- monoclinic terbium titanate (space group #12): B3LYP (remark: 4f moments left out) magnetization M 0.00 μB/atom
- rhombohedral Y5SiP3 (space group #160): HSE06 magnetization M 0.00 μB/atom